First-principles data

HSE predicts that a titanium substitutional on zirconium (Ti_Zr) in monoclinic ZrO2 (charge -1, spin 1/2, about C1 symmetry, nucleus: Zr with 7 O at 2.08 to 2.27 Å, 3.45 Å from the atom with the most spin) (remark: hardly checked against measurements for such a metal; the isotropic part is numerically unsure by about 3 MHz; the isotropic part lacks core polarization) has an isotropic ⁹¹Zr hyperfine coupling a of -2.91 MHz. HSE gives an Si2=N• dangling bond near the Si3N4/polar GaN interfaces (amorphous Si3N4 on GaN(000-1) (N face), interface no. 2, 1.8 Å from the interface into the Si3N4) (remark: one site in one model; this method missed its lab check) a transition level above valence band of GaN (0/-1) of 1.43 eV. GGA-PBEsol predicts that Ru24W36N40 (amorphous) (melt-quench model) (remark: a learned potential made the glass) has a shortest distance from Ru to the nearest Ru of 2.52 Å, a shortest distance from Ru to the nearest W of 2.38 Å, a shortest distance from Ru to the nearest N of 1.91 Å, a shortest distance from W to the nearest W of 2.61 Å, a shortest distance from W to the nearest N of 1.84 Å and a shortest distance from N to the nearest N of 2.31 Å. r²SCAN gives the recoil ejection of F from the surface of F-modified monolayer MoS2 (2.9 F/nm²) (topmost F, bonded to 1 surface Mo atom, initial velocity along the outward normal, 1.40 nm² supercell, T = 0 K) a length of its F-Mo bond to the surface (before the kick) of 1.88 Å, a Bader charge of the kicked F (before the kick) of -0.53 e and a mean Bader charge of the Mo bonded to it (before the kick) of 2.05 e. r2SCAN+rVV10 gives the reaction H(g) + SiH2Cl* → SiH2* + HCl(g) (abstraction by a radical) at a surface C atom on diamond (110) (H-terminated apart from the reacting site) (H adsorbed on a neighbouring C atom, 1.07 nm² slab cell) a Bader charge of the reacting Si atom at the transition state of 2.46 e, a Bader charge of the reacting Cl atom at the transition state of -0.58 e and a Bader charge of the reacting H atom at the transition state of 0.05 e. HSE predicts that N on O's site next to P on Si's site in HfSiO4 [I41/amd] (charge +1, spin 1/2, about Cs symmetry, nucleus: Hf with 7 O at 2.11 to 2.42 Å and 1 N at 2.32 Å, 2.32 Å from the atom with the most spin) (remark: the isotropic part lacks core polarization) has a principal ¹⁷⁷Hf hyperfine value (smallest in size) of -13.9 MHz, a principal ¹⁷⁷Hf hyperfine value (middle in size) of -14.4 MHz and a principal ¹⁷⁷Hf hyperfine value (largest in size) of -15.9 MHz. r2SCAN+rVV10 predicts that layered hexagonal (held flat) Zn0.67Mg0.33O with Ce on 2.08% of the cation sites and compensating vacancies on 2.08% of the cation sites (stress-free, one quasi-random Zn30Mg16CeO48 cell) has a volume per cation site of 22.26 Å³ and a c/a ratio of 1.260. RPBE//rev-vdW-DF2 gives the reaction Ta(cyclo[CCHCHCHCH])(CO)4* → Ta(CO)4* + cyclo[CCHCHCHCH]* on N-terminated ε-TaN(10-11) (remark: an adsorbate's ring lies on the surface, and has nearly left its metal) an activation barrier from the adsorbed reactant of 0.51 eV. RPBE//rev-vdW-DF2 gives the reaction Ru(EtCp)2* → Ru(cyclo[C(CH2CH3)CCHCHCH])(EtCp)* + H* on Ru(10-15) precovered with 11.8 H per nm² (surface cell area 1.69 nm²) an energy of the transition state relative to the gas-phase reactant of 2.70 eV and an energy of the transition state less that on the clean surface, both relative to the gas of 2.39 eV. optB88-vdW//rev-vdW-DF2 gives the reaction SiH3Cl* → SiH3* + Cl* on Si-terminated TaSi2(10-12) precovered with 3.9 N(CH3)2 per nm² (1.53 nm² cell) (remark: the same calculation in rev-vdW-DF2 missed its lab check on clean surfaces' barriers; a pose with a barely broken bond is lower; an adsorbed state may be short-lived; the layer rearranges into a higher form than its reference, and a lower one may exist) an activation barrier from the adsorbed reactant of 1.11 eV. HSE06 on r2SCAN+rVV10 geometries predicts that wz-AlN:Li,Ta with 8.33% Li and 8.33% Ta as percentages of all cation sites (stress-free, single Al40Li4Ta4N48 special quasirandom structure, collective polarization reversal through the hexagonal-BN-like intermediate) has a calculated band gap (at the transition state) of 2.0 eV. r²SCAN predicts that the complex formed by a lanthanum vacancy and a nitrogen substitutional on oxygen (V_La–N_O) in hexagonal La2O3 (charge +4, at a 4-fold site of O, C1 symmetry, local vibrational mode: the 6th highest of 6, mostly of atoms other than the defect's N) has a share of the mode's kinetic energy (on an O 1.24 Å from the defect's N, the higher in share of 2 such) of 0.36, a share of the mode's kinetic energy (on an O 1.24 Å from the defect's N, the lower in share of 2 such) of 0.34, a share of the mode's kinetic energy (on an O 1.28 Å from the defect's N) of 0.23 and a share of the mode's kinetic energy (on the defect's N) of 0.07. binary-encounter-Bethe (BEB) theory on G0W0 levels//ωB97X-D3(BJ) gives gaseous AsHMe (name: hydrido(methyl)arsenic) (remark: this method missed its lab check) a peak total electron-impact ionization cross section of 8.02 Å². RPBE on r2SCAN geometries predicts that vacancy-assisted niobium migration in TaB2 [P6/mmm, No. 191] (substituting for Ta, as a complex with a vacant Ta site) (remark: the same calculation in r2SCAN missed its lab check) has an activation energy of diffusion at a fixed vacancy concentration of 5.93 eV. r²SCAN predicts that a Zn atom (bonded to 4 O; 2.31 Å from the defect) at interstitial H (charge -1; as a hydroxyl; nearest metals Zn at 2.3 Å, Zn at 2.6 Å, In at 2.7 Å, In at 2.9 Å and In at 2.9 Å) in non-crystalline In–Ga–Zn oxide with [In]:[Ga]:[Zn] = 5:1:6 (remark: such values missed their lab check; a learned potential made the glass; it may ionize in a larger cell; metals trap two of the electrons, and in HSE06 such forms are almost never as stable as charge +1; includes a lasting rearrangement of the glass) has a quadrupole coupling C_Q of ⁶⁷Zn of -17.7 MHz and a field-gradient asymmetry η of 0.15. rev-vdW-DF2 predicts that the reaction 9 ZrSi2(s) + Zr(N(CH3)2)3Cp(g) → 7 ZrSi(s) + 11 SiC(s) + 3 ZrN(s) + 23/2 H2(g) (remark: this method missed its lab check, putting depositions too far uphill) has an electronic reaction energy of -8.22 eV, a reaction free energy with each gas at 1 bar (200 °C) of -15.51 eV, a reaction free energy with each gas at 1 bar (300 °C) of -16.51 eV and a reaction free energy with each gas at 1 bar (400 °C) of -17.52 eV. r²SCAN predicts that a Ga atom (bonded to 4 O; 3.54 Å from the defect) at an O vacancy (charge 0; the missing O was bonded to 2 Ga and 1 Zn; nearest metals Ga at 1.4 Å, Zn at 1.9 Å, Ga at 2.0 Å, Ga at 3.3 Å and Ga at 3.4 Å) in amorphous gallium zinc oxide with an atomic Ga:Zn ratio of 1:1 (remark: such values missed their lab check; a learned potential made the glass) has a quadrupole coupling C_Q of ⁷¹Ga of -9.8 MHz and a field-gradient asymmetry η of 0.80. TASK predicts that O vacancy close to the Ge(001)/SiO2 interface (at a depth of 0.7 Å in amorphous SiO2 from interface 2, with 1 Ge and 1 Si nearest neighbors) (remark: one site in one model; one charge is only metastable; the same calculation in HSE06 missed its lab check) has a transition level above valence band of Ge (+2/+1) of -0.59 eV, a transition level above valence band of Ge (+2/0) of -1.21 eV and a transition level above valence band of Ge (+1/0) of -1.83 eV. r2SCAN+rVV10 predicts that Zn_6 cluster on uncovered β-Si3N4(0001) (most stable horizontal arrangement) (remark: the surface is metastable, as it has a lower form; the flat form isn't level) has a shortest Zn-Zn distance within the cluster of 2.47 Å, a shortest distance to a surface N atom of 1.93 Å, a net Bader charge on the cluster of 2.72 e, a net Hirshfeld spin moment on the cluster of 0.0 μB and an adhesion energy against the free cluster frozen in this shape (positive if bound) of 11.20 eV. r²SCAN gives fcc Cu Σ27 (115)[1-10] STGB with Zn (substitutional (Cu replaced), solute loading 1.0 atoms per nm²) (remark: may depend on the cell's size) a shortest Zn-Cu distance of 2.54 Å, a Bader charge of the Zn solute of 0.27 e and an expansion normal to the boundary, relative to the clean one of 0.02 Å. RPBE//rev-vdW-DF2 predicts that the reaction Rh(cyclo[CCHCHCHCH])* → Rh* + cyclo[CCHCHCHCH]* on Si-terminated MnP-type RhSi(011) (axes b < a < c) precovered with 15.2 Si per nm² (1.58 nm² cell) (remark: this method puts whole depositions too far uphill; the surface itself rearranges; an adsorbed state may be short-lived) has a reaction energy (each species adsorbed separately) of 0.31 eV. transition-state theory on r2SCAN+rVV10 gives an Ag adatom on Au(100) (remark: this method missed its lab check on barriers; the prefactor is assumed, and may be tenfold off) a rate per path of exchange with a surface atom (25 °C) of 180000 s⁻¹, a rate per path of exchange with a surface atom (100 °C) of 5.1e+06 s⁻¹, a rate per path of exchange with a surface atom (250 °C) of 2.2e+08 s⁻¹ and a rate per path of exchange with a surface atom (400 °C) of 1.8e+09 s⁻¹. r2SCAN+rVV10 on rescaled r2SCAN geometries predicts that an interstitial fluorine atom (F_i) in ZrC [Fm-3m, No. 225] (host C forced off its site and replaced there by F, exposed to 1 bar HF + 1 bar H2, compound formation suppressed) (remark: not checked against measurements) has a log10 of the solubility in F atoms per host atom (100 °C) of -28.2, a log10 of the solubility in F atoms per host atom (400 °C) of -17.1 and a log10 of the solubility in F atoms per host atom (800 °C) of -11.9. r2SCAN+rVV10 predicts that the reaction O-H* + AlMe2(OiPr) → O-AlMe(OiPr)* + CH4 (first ligand exchange) on hydroxylated monoclinic HfO2(-111), with 2.3 terminal OH, 2.3 bridging OH and 2.3 H2O per nm² (1.31 nm² cell) (remark: this method missed its lab check on barriers) has a transition-state energy (relative to the separated reactants) of -1.88 eV and a reverse barrier (from the adsorbed products) of 2.39 eV. r²SCAN predicts that oxygen vacancy with incorporated nitrogen near the interface between amorphous SiO2 and the amorphous InGaZnO4 beneath it (0.3 Å into the a-SiO2 from interface 1) (remark: one site in one model; a nearby site is lower; a lower state of another sort isn't counted; the passivant doesn't stay bonded at the defect; includes a wider rearrangement of the stack; an unsure charge correction; its depth differs with its charge; not checked against measurements) has a binding energy (positive if bound) relative to a free N atom (Fermi level at the VBM of amorphous InGaZnO4) of 6.03 eV and a binding energy (positive if bound) relative to a free N atom (Fermi level at mid-gap of amorphous InGaZnO4) of 3.76 eV. TASK gives interstitial oxygen close to the interface of a HfO2/SiO2 bilayer on (001)-oriented Si0.75Ge0.25 biaxially strained to the Si lattice constant (0.9 Å into the amorphous SiO2 from interface 1, the upper (001) face of Si0.75Ge0.25, bound to 2 silicon atoms in charge 0 and 2 in charge -2) (remark: one site in one model; one charge is only metastable; its rebonding leaves an atom further out short of a bond; the defect moves or rebonds away from this site; not converged with the cell's size; its depth differs with its charge; the same calculation in HSE06 missed its lab check) a transition level above valence band of Si0.75Ge0.25 (0/-2) of -0.68 eV and a transition level above valence band of Si0.75Ge0.25 (-1/-2) of -1.86 eV. ωB97M-V//ωB97X-D3(BJ) gives the gas-phase proton-transfer reaction SnCl4 + CH3SH → Sn(CH3S)Cl3 + HCl a reaction enthalpy at 298 K of 11.8 kJ/mol, a Gibbs energy of reaction at 100 °C and 1 bar of 13.0 kJ/mol, a Gibbs energy of reaction at 200 °C and 1 bar of 13.8 kJ/mol, a Gibbs energy of reaction at 300 °C and 1 bar of 14.4 kJ/mol and a Gibbs energy of reaction at 400 °C and 1 bar of 15.1 kJ/mol. RPBE on rescaled r2SCAN geometries gives a free-standing (001) nanofilm (thickness 1.23 nm) of PdSi [Pnma, No. 62] (16 atomic layers, Si termination top and bottom, bulk-truncated d_12(Si–Pd) = 0.73 Å) (remark: this method missed its lab check on elements' work functions) a work function of 4.50 eV. LC-ωPBE-D3(BJ)/SMD//B3LYP-D4 gives the aqueous cleavage of the Si-O bond of Si(OH)3-OTi(OH)3 (a cluster model of a silicate of Ti) by acid hydrolysis with H3O⁺ (3 further explicit waters, etchant at 1 mol/L, associative path) (remark: this method missed its lab check; includes the metal's uptake of water; the metal may hold too few waters; forms with a further bridge, which can be much lower, were left out) a Gibbs energy of the reactant complex relative to the separated reactants (25 °C) of -3.3 kJ/mol, a Gibbs energy of the first transition state relative to the separated reactants (Si-O forms and H transfer, 25 °C) of 47.1 kJ/mol, a Gibbs energy of the intermediate relative to the separated reactants (adduct, 25 °C) of 40.2 kJ/mol, a Gibbs energy of the second transition state relative to the separated reactants (Si-O breaks, 25 °C) of 48.0 kJ/mol and a Gibbs energy of the product complex relative to the separated reactants (25 °C) of 17.4 kJ/mol. r2SCAN+rVV10 predicts that the etch step (*Ge)2(*GeH)GeCl + Cl(g) → (*Ge)2GeCl2 + *GeH• (Cl• breaking the Ge-Ge dimer bond) on H-terminated Ge(100)-(2×1), one H per dimer atom (1.28 nm² surface cell) (remark: this method missed its lab check on barriers; a barrierless path may exist; a lower path may exist; its electronic state is in doubt; semilocal DFT tends to lower or remove radicals' barriers; the etchant has already bound at the start; the saddle may be that of another motion) has an activation barrier (from the start of the path) of 0.09 eV and an overall barrier (largest rise from any state to a later one) of 0.09 eV. PBEsol on HSE06 geometries predicts that the complex formed by an interstitial hydrogen atom and a gallium substitutional on silicon (H_i–Ga_Si) in zinc blende SiGe (an ordered alloy, charge -1, spin 1/2, about Cs symmetry, nucleus: Si with 4 Ge at 2.39 to 2.40 Å, 8.23 Å from the atom with the most spin, mean of 2 alike) (remark: this charge is never the stable one; probably depends on the cell's size; the isotropic part lacks core polarization) has an isotropic ²⁹Si hyperfine coupling a of -19.0 MHz and an axial ²⁹Si hyperfine coupling b (A∥ = a + 2b) of -0.83 MHz. PBEsol ΔSCF on r2SCAN+rVV10 geometries predicts that an N atom (in C4H12N2Sb; bonded to 2 C and Sb; one of 2 alike) of the adsorbed product of the step O-H* + Sb(NMe2)3 → O-Sb(NMe2)2* + HNMe2 on (101) face of alpha-cristobalite SiO2 carrying 4.9 hydroxyls per square nanometre as single silanols (0.61 nm⁻² coverage) (remark: not checked against measurements; the product may have lower forms; less sure, as electrons probably drifted into a level that the hole pulls down) has a core-level N 1s binding-energy shift (relative to N bonded to 2 C and Sb in gaseous Sb(NMe2)3) of 0.57 eV.